DFT results

| crystal | symmetry | system | method | remark | result |
|---|---|---|---|---|---|
| tetragonal lead(II) titanate | P4mm, No. 99 | biaxial ε_∥ = +2.4%, (001) plane | MACE-MPA-0+D3(BJ) (machine-learned potential) | - | energy relative to the unstrained cell 6.957 meV/atom; mean in-plane stress, positive in tension 4.104 GPa |
| La2AgGaSb4 | P-4m2 | - | PET-OMAD-S (machine-learned potential) | doubtful: it relaxed to a cell whose proportions differ from the given one's by over 8% | formation energy -0.65 eV per atom |
| CaLa2HfO6 | P21/c | - | PBEsol | - | calculated smallest direct gap 4.498 eV |
| tetragonal Ge3SnS2Te2 | P4/mmm, No. 123 | at 1 GPa | r²SCAN | - | calculated band gap 0.00 eV |